When MgGaON [Pca21] is calculated with r2SCAN meta-GGA (remark: signs depend on the cell's orientation), the Pockels coefficient (r33) is -1.23 pm/V, the Pockels coefficient (r13) is 0.87 pm/V, the Pockels coefficient (r23) is 0.80 pm/V, the Pockels coefficient (r51) is 0.64 pm/V and the Pockels coefficient (r42) is 0.60 pm/V. When Ca4MgAl2Si3O14 [P1] is calculated with r2SCAN meta-GGA (remark: signs depend on the cell's orientation), the Pockels coefficient (r52) is -0.14 pm/V, the Pockels coefficient (r51) is 0.10 pm/V, the Pockels coefficient (r13) is 0.10 pm/V, the Pockels coefficient (r32) is -0.09 pm/V, the Pockels coefficient (r22) is 0.06 pm/V and the Pockels coefficient (r61) is -0.04 pm/V. When Nb2RuPdSn2 [I-42d] is calculated with r2SCAN meta-GGA (remark: signs depend on the cell's orientation), the Pockels coefficient (r63) is 2.61 pm/V and the Pockels coefficient (r41) is 2.42 pm/V. We ran r2SCAN meta-GGA on Ag2B2SeS3 [C2] (remark: signs depend on the cell's orientation) and found that its Pockels coefficient (r41) is -0.83 pm/V and its Pockels coefficient (r22) is -0.07 pm/V. We ran r2SCAN meta-GGA on ZnInGaO4 [R3m] (remark: signs depend on the cell's orientation) and found that its Pockels coefficient (r33) is -0.64 pm/V, its Pockels coefficient (r51) is 0.42 pm/V, its Pockels coefficient (r13) is -0.08 pm/V and its Pockels coefficient (r22) is 0.04 pm/V. We ran r²SCAN and r²SCAN+rVV10 on AgIn5Se8 [P-42m] (remark: signs depend on the cell's orientation) and found that its Pockels coefficient (r41) is 4.96 pm/V and its Pockels coefficient (r63) is 4.85 pm/V. We ran r2SCAN meta-GGA on Ba6Nb2O11 [P1] (remark: signs depend on the cell's orientation) and found that its Pockels coefficient (r23) is -0.38 pm/V, its Pockels coefficient (r62) is 0.28 pm/V, its Pockels coefficient (r43) is 0.27 pm/V, its Pockels coefficient (r51) is 0.24 pm/V, its Pockels coefficient (r11) is 0.20 pm/V and its Pockels coefficient (r12) is 0.20 pm/V. We ran r2SCAN meta-GGA on chalcopyrite MgGeP2 (remark: signs depend on the cell's orientation) and found that its Pockels coefficient (r63) is -3.11 pm/V and its Pockels coefficient (r41) is -3.05 pm/V.